Calculated properties

Calculations on barium gallium titanium nitride (Ba₃GaTiN₄) [C2/c] with r2SCAN meta-GGA yield a net moment of 0.00 μB/atom. With r2SCAN+rVV10, we obtain for vanadium silver arsenide (VAg₂As₂) [C2/m] a density of 8.35 g/cm³, an energy above competing phases of 71 meV/atom, a cohesive energy of 3.69 eV/atom and a states at Fermi level of 0.26 per eV per atom. Calculations on a (110)-oriented surface of vanadium manganese carbide (VMn₂C) [Pnma] with r2SCAN meta-GGA yield a surface energy of 2.42 J/m2. With r2SCAN+rVV10, we obtain for magnesium cadmium telluride (Mg₂CdTe₃) [Cc] a volume of 33.8 Å³/atom. Calculations on molybdenum manganese carbide (MoMnC) [P2₁/c] with r2SCAN meta-GGA yield a density of 7.75 g/cm³, an energy above competing phases of 15 meV/atom, a cohesive energy of 5.59 eV/atom and a states at Fermi level of 0.40 per eV per atom. With r2SCAN meta-GGA, we obtain for Ca2LaGaS5 [Pnma] an energy of formation of -1.96 eV/atom. Calculations on the Mn-Cu compound Mn₃Cu₂ [I4/mmm] with r2SCAN meta-GGA yield a bulk modulus of 109 GPa. With r2SCAN meta-GGA, we obtain for xifengite (Fe₅Si₃) a largest atomic moment of 2.46 μB, a magnetisation of 0.00 T, a size of the spin polarisation at Fermi level of 0.00 % and a lead of parallel spins over the best other order of -11 meV per magnetic atom. Experimentally, Fe5Si3 (P63/mcm) has an ordered moment of 1.55 μB (D8_8 (Mn5Si3 type), for Fe, 0 K, 6g site) and a saturation magnetisation of 0.75 T. Calculations on Li4SrLa15Co4O32 [C2] with a test of r2SCAN+U's magnetic order (no splitting calculated) (remark: not an altermagnet) yield a mean altermagnetic splitting in HSE06 of 0.000 eV. With r2SCAN meta-GGA, we obtain for Mn₄C₃N [P6̄m2] a density of 7.26 g/cm³, an energy above competing phases of 392 meV/atom, a cohesive energy of 4.90 eV/atom and a states at Fermi level of 0.37 per eV per atom. Calculations on Y₂CaPo₄ [P2/m] with r2SCAN+rVV10 yield a density of 6.87 g/cm³, an energy above competing phases of 14 meV/atom and a cohesive energy of 4.37 eV/atom. With r2SCAN meta-GGA, we obtain for the Cs-K-Au-Bi compound Cs₂KAu₃Bi₂ [P2₁/m] a volume of 38.4 Å³/atom.